Simulation summary

r2SCAN+U gives Lu2Ni2O7 in C2/m, monoclinic a volume of 13.7 Å³ per atom.
r2SCAN+rVV10 predicts that Sr20Ag33 in C2/m has a volume of 26.8 Å³ per atom.
r2SCAN+U predicts that NiPtO3 in P-1, triclinic has a volume of 10.2 Å³ per atom.
r2SCAN+rVV10 gives Cu2CdSn3S8 in P4332, cubic (spin-restricted) a volume of 20.5 Å³ per atom.
r2SCAN+rVV10 predicts that LiAlTe2 in P-4m2, tetragonal has a volume of 29.3 Å³ per atom.
PBEsol gives ScGe in P63/mmc, hexagonal a volume of 20.4 Å³ per atom.
LAK gives Mg12Be12Al3Si22P47 in P1, triclinic (spin-restricted) a volume of 19.1 Å³ per atom.
r2SCAN predicts that ZrGa2Ge in Cmcm, orthorhombic has a volume of 17.6 Å³ per atom.